{"formula": "Al2S2Se", "sg": "C2/m, monoclinic", "case": "2D sheet, 2-layer", "xc": "MGGAC", "E_vac − E_VBM [eV]": 6.61}
{"formula": "CaMg2PAs", "sg": "P3m1, trigonal", "xc": "HSE06", "cell length a [Å]": 4.288, "unit cell dimension c [Å]": 7.032, "density [g/cm³]": 2.886, "⟨dNN⟩ [Å]": 2.689, "P–neighbour distance averaged over the 4 closest atoms [Å]": 2.598}
{"formula": "Ba4SnP", "sg": "P4/mmm, tetragonal", "case": "neutral P antisite on the Sn site, 24-atom supercell", "xc": "r2SCAN+SOC", "DOS within ~0.4 eV of EF [states/eV per atom]": 0.536}
{"formula": "Nb2BAs(11-20) slab", "sg": "P63/mmc, hexagonal", "case": "film thickness 5.0 Å", "xc": "r2SCAN", "⟨dNN⟩ [Å]": 2.301, "distance between the top and bottom atomic planes of the slab [Å]": 3.796, "minimum distance between any two atoms [Å]": 2.162}